When orthorhombic La₃HfSc₂Ga₆ (Cmmm) is calculated with vdW-DF2, the volume is 24.3 Å³/atom.
When V4Mo (R-3m) is calculated with DFT (PBEsol), the near-Fermi-level density of states (DOS, window half-width ≈ 0.2 eV) is 1.371 states/eV per atom.